Calculated properties

r2SCAN meta-GGA gives MoNi3Al2 [P4/mmm] a calculated density of 7.460 g cm⁻³, a mean nearest-neighbour distance of 2.491 Å, a unit-cell edge length a of 2.735 Å, a cell parameter along the c axis of 9.701 Å and a mean radius of the first coordination shell around the nickel site of 2.639 Å. r2SCAN+rVV10 gives ScPt2Pb [Fm-3m] (on the lattice of ScCo2Pb) a N(E) within ~0.2 eV of E_F of 0.423 states/eV per atom and an average electron speed at the Fermi level of 7.205 10⁵ m/s. rev-vdW-DF2 gives Ir2CoAl4 [R-3m] a cell volume per atom of 14.4 A^3/atom. DFT-LDA gives InAl3P3Sb [P3m1] a hole conductivity effective mass (directional harmonic mean) of 0.270 m₀, a G_H of 36.36 GPa, an isotropic Young's modulus in the Voigt–Reuss–Hill (VRH) scheme of 93.64 GPa, an elastic stiffness constant C11 of 126.2 GPa and an elastic stiffness constant C12 of 50.71 GPa. DFT (PBEsol) gives CsSiS3 [P-1] (+1.5% uniaxial strain along [100], other dimensions held) (remark: without LO-TO splitting) a highest-frequency Γ mode without LO–TO splitting of 544 1/cm. DFT (PBEsol) predicts that PbSiGe6 [I-4] (+1% biaxial strain in the (001) plane) has a N(E) within ~0.2 eV of E_F of 0.036 states/eV per atom, a strain energy of 1.621 meV atom⁻¹ and a mean in-plane normal stress in the tension-positive convention of 1.029 GPa. mBEEF predicts that TiNb2MoN4 [Pmm2] has a ΔH_f of -1.11 eV per atom. r2SCAN meta-GGA predicts that MgSn2Se3 [P-3m1] (remark: doubtful: the gap is so narrow that the bands may be crossed or inverted) has a theoretical minimum direct band gap of 0.212 eV. DFT (PBEsol) predicts that ordered GaP0.2As0.8 [R3m] has a compression modulus of 72 GPa. HSE06 hybrid DFT predicts that Zr3ON [R-3] has a N(E) within ~0.2 eV of E_F of 0.372 states/eV per atom. MS-B86bl predicts that Zr6PtSb2 [P-62m] has a cell volume per atom of 21.9 A^3/atom. DFT (PBEsol) predicts that LiAg4H5 [I4/m] has a N(E) within ~0.2 eV of E_F of 0.074 states/eV per atom, a G_H of 19.14 GPa, an isotropic Young's modulus in the Voigt–Reuss–Hill (VRH) scheme of 52.49 GPa, an elastic stiffness constant C11 of 78.81 GPa, an elastic stiffness constant C12 of 52.96 GPa and an elastic stiffness constant C13 of 67.85 GPa. DFT (PBEsol) predicts that MgZr2Ti [P4/mmm] has a compression modulus of 78 GPa. SCAN predicts that Co2AlGe2 [P-3m1] (+1% biaxial strain in the (0001) plane) has a N(E) within ~0.2 eV of E_F of 0.360 states/eV per atom. HSE06 hybrid DFT predicts that ScSnIO6 [P312] has a theoretical energy band gap of 2.18 eV. vdW-DF3-opt2 gives LaPd2GeSi [I4mm] a ΔH_f of -0.89 eV per atom.